Calculations on trigonal FeScIrO₆ (space group P3̄1c, no. 163) with DFT-r2SCAN yield a Curie temperature T_C of 344 K, a MFA critical temperature T_c of 505 K, a Curie–Weiss temperature of -500 K, a magnon band width of 95 meV, a magnon stiffness constant D of 498 meV Å² and a micromagnetic exchange stiffness of 4.1 pJ/m.

With DFT-r2SCAN, we obtain for cubic CaCu₃Rh₄O₁₂ (space group Im3̄, no. 204) a Curie temperature T_C of 56 K, a magnon stiffness constant D of 584 meV Å² and a micromagnetic exchange stiffness of 1.2 pJ/m.